Calculated properties

triclinic ordered Hf$_{0.5}$Zr$_{0.5}$O$_2$ in P-1, F dopant on an O site, an ordered alloy, on the 2i site with 1 Hf + 2 Zr + 1 O neighbours at a mean 2.20 Å | r2SCAN with HSE06 band edges + a polaron self-interaction correction (remark: such peaks were too low in GaN; this method missed its lab check on levels) | PL band maximum ħω_max for radiative capture of a VBM hole in charge state 0 4.18 eV